PBEsol predicts that the band of the Si-O stretch of OH bonded to Si (mixed with the bend of OH bonded to Si; motion of the slab's own bonds; the lower in wavenumber of 2 such; one mode per cell) at the reacting site before the step O-MoCl4* + H2O → O-MoCl3(OH)* + HCl (earlier: MoCl5 binds at O-H and loses Cl as HCl) on α-cristobalite SiO2(101) with a single-silanol density of 4.9 nm⁻² (1.6 nm² supercell) has a mean length of the stretching bonds of 1.639 Å.